Computed values

Crystal  Space group  Case  Theory  Remark  Result
orthorhombic Lu2Ni2Al  Immm  -  TASK  not checked against measurements  areal ballistic conductance for transport normal to the (111) plane 0.586 ×10¹⁵ S/m²; average Sharvin conductance per unit area over all plane orientations 0.543 ×10¹⁵ S/m²
orthorhombic CaCuSn  Imm2  r2SCAN structure, axes a < c < b  r²SCAN + spin-orbit coupling  -  areal ballistic conductance for transport normal to the (001) plane 0.213 ×10¹⁵ S/m²; areal ballistic conductance for transport normal to the (100) plane 0.387 ×10¹⁵ S/m²; areal ballistic conductance for transport normal to the (010) plane 0.211 ×10¹⁵ S/m²; areal ballistic conductance for transport normal to the (110) plane 0.381 ×10¹⁵ S/m²; areal ballistic conductance for transport normal to the (101) plane 0.349 ×10¹⁵ S/m²; areal ballistic conductance for transport normal to the (011) plane 0.216 ×10¹⁵ S/m²